DFT results

DFT-r2SCAN run on indium tungsten nitride InWN₃ (space group C2/c) finished: formation energy = -0.25 eV per atom
DFT-r2SCAN run on LiBe4In4Al5Si6N20 (space group Pc), (100) surface (remark: may be polar) finished: surface energy = 2.22 J/m²
DFT-r2SCAN run on Al3C (space group P21/m) finished: formation energy = -0.07 eV per atom
LAK run on strontium magnesium zinc phosphide Sr₄Mg₃Zn₅P₈ (space group P3m1) finished: density = 3.77 g/cm³, energy above competing phases = 2 meV/atom
r2SCAN+rVV10 run on In1 P1 S2 Si1 (space group P2) finished: computed band gap = 1.44 eV
DFT-r2SCAN run on scandium tin boride Sc₂SnB₂ (space group Cmmm), NSP calculation finished: volume = 15.6 Å³ per atom
DFT-r2SCAN run on Sr-Zn-Sn compound Sr₃ZnSn₃ (space group Imm2) finished: volume = 32.4 Å³ per atom
r2SCAN+DMFT at 600 K with a fixed double counting run on Li6Ba3Fe3Al3As8P (space group Pmmn), double counting: fixed, bands: r2scan, kelvin: 600 finished: magnetic ions' share of the states at the poorer edge of the gap by DMFT, taken as 0 if there is no gap or a wide band sets it = 0.00 %